{"compound": "ordered ZnS0.5Se0.5", "space_group": "R-3m, no. 166", "system": "lattice fixed to that of Sn2SSe", "method": "DFT-PBE", "⟨d_NN⟩ [Å]": 2.952, "average nearest-neighbor distance at the 6-coordinate Zn site [Å]": 2.977}
{"compound": "FePdSi4", "space_group": "R-3m", "system": "-2.25% biaxial strain in the (0001) plane", "method": "DFT-r2SCAN", "remark": "doubtful", "E_strain [meV per atom]": 15.11}
{"compound": "Sn4Ge7Si", "space_group": "P3m1", "method": "DFT (LDA)", "average volume per atom [Å3/atom]": 25.5}
{"compound": "Ge8SSe7", "space_group": "Cm", "method": "rev-vdW-DF2", "lattice parameter a [Å]": 8.794, "lattice parameter b [Å]": 7.722, "length of lattice vector c [Å]": 10.92, "crystal density [g/cm³]": 5.221, "⟨d_NN⟩ [Å]": 2.559, "lattice angle β of the conventional cell [°]": 90.18}
{"compound": "Ga2NCl", "space_group": "P-6m2", "method": "rVV10", "average volume per atom [Å3/atom]": 20.6}
{"compound": "Ni5Te8", "space_group": "C2/m", "method": "r²SCAN+rVV10", "remark": "doubtful: it includes the strain energy of another functional's geometry", "E_form [eV per atom]": -0.23}
{"compound": "Pd3Nb2Se8", "space_group": "Pbam, no. 55", "system": "biaxial ε_∥ = +1%, (001) plane", "method": "DFT-r2SCAN", "lattice parameter a [Å]": 11.12, "lattice parameter b [Å]": 15.54, "length of lattice vector c [Å]": 3.586, "crystal density [g/cm³]": 6.091, "⟨d_NN⟩ [Å]": 2.481, "d_min(Se–first shell) [Å]": 2.451}
{"compound": "K2MnF4", "space_group": "I4/mmm, no. 139", "system": "+1.5% [110] uniaxial strain, lateral dimensions fixed", "method": "DFT-PBEsol", "magnetic moment [μ_B/atom]": 0.00}
{"compound": "PbZnTe2", "space_group": "P3m1, no. 156", "method": "optB88-vdW", "remark": "without LO-TO splitting", "highest-frequency Γ mode without LO–TO splitting [cm⁻¹]": 189}
{"compound": "MnRh2Sn", "space_group": "Fm-3m, no. 225", "system": "lattice fixed to that of MnRh2Ge", "method": "RPBE", "electronic DOS in a window of about ±0.2 eV centered on the Fermi energy [states/eV per atom]": 0.476, "average v_F [10⁵ m/s]": 4.289, "spin polarization near the Fermi level [%]": -2.01, "largest on-site spin moment [μ_B]": 3.647}
{"compound": "CrOCl", "system": "sheet, +1.6% biaxial strain in its plane", "method": "RPBE+U", "largest on-site spin moment [μ_B]": 3.032, "E_strain [meV per atom]": 4.900, "mean normal membrane stress (tension positive) [N/m]": 2.385}
{"compound": "Hf2TiVO8", "space_group": "C2/m", "system": "-1.6% biaxial strain in the (001) plane", "method": "DFT-PBEsol", "largest on-site spin moment [μ_B]": 0.947, "E_strain [meV per atom]": 5.555, "average of the two in-plane principal stresses (tension taken as positive) [GPa]": -4.575}